We ran DFT (PBEsol) on HfZrC2 (P4/mmm, no. 123) and found that its bulk modulus is 246 GPa.
We ran DFT (PBEsol) on In3Al2P2As3 (R3m, no. 160) and found that its bulk modulus is 66 GPa.
When ScRh2Cu (P4/mmm, no. 123) is calculated with hybrid DFT (HSE06), the bulk modulus is 168 GPa.
When In3GaS3Se3 (R3, no. 146) is calculated with DFT (PBEsol), the bulk modulus is 73 GPa.
When CoPt (Pmma, no. 51) is calculated with EAM (force field) (remark: not the ground state), the bulk modulus is 225 GPa.
We ran PET-OMAD-S (machine-learned potential) on Sr3Ga4 (Immm, no. 71) and found that its bulk modulus is 32 GPa.
When K2GaO2F (P-3m1, no. 164) is calculated with DFT (PBEsol), the bulk modulus is 88 GPa.
When AgInSn (I4mm, no. 107) is calculated with DFT (PBEsol), the bulk modulus is 64 GPa.